Computed values

Formula  Functional  Remark  Log10 of the equilibrium constant at 25 °C
solution-phase reaction HF + [SnF<sub>5</sub>(OH)]²⁻ → H<sub>2</sub>O + [SnF<sub>6</sub>]²⁻ (solvent: water)  PBE0-D3(BJ)/SMD//B3LYP-D4 with no outer waters  not checked against measurements, and ωB97M-V/SMD's mean absolute error on binding constants is 8.1 log units  7.7